According to HSE06 hybrid DFT, Fe on Al's site in wurtzite AlN in P63mc (charge +1, spin 2, about C3v symmetry, nucleus: Al with 4 N at 1.89 to 1.90 Å, 4.36 Å from the atom with the most spin, mean of 3 alike) has a ²⁷Al CQ of 2.00 MHz, an electric field gradient asymmetry parameter of 0.27 and a site spin magnetisation (Voronoi-cell integration) of 0.000 electrons.
According to DD-PBE0 on HSE06 geometries, N_O-Cu_i in sapphire (aluminium oxide) (charge +1, spin 1/2, about C1 symmetry, nucleus: Al with 5 O at 1.87 to 1.98 Å and 1 N at 1.99 Å, 3.6 Å from the atom with the most spin) has a ²⁷Al CQ of -4.82 MHz and a site spin magnetisation (Voronoi-cell integration) of 0.008 electrons.